First-principles data

TaLuS2Se2, sheet, +0.5% biaxial strain in its plane by DFT-PBEsol (remark: doubtful) → WF 5.73 eV
rhombohedral GaIn3Se2S2 (space group R3m, No. 160), +2% biaxial strain in the (0001) plane by PBE+D3(BJ) (remark: doubtful) → directional harmonic mean hole mass ⟨1/mh*⟩⁻¹ 0.320 m_e
monoclinic Al2ZnP2I2 (space group C2, No. 5) by HSE06@PBE → calculated energy band gap 1.78 eV
trigonal Sn6S (space group P-31c, No. 163), +0.5% biaxial strain in the (0001) plane by GFN1-xTB (tight binding) → cell volume per atom 20.1 Å^3/atom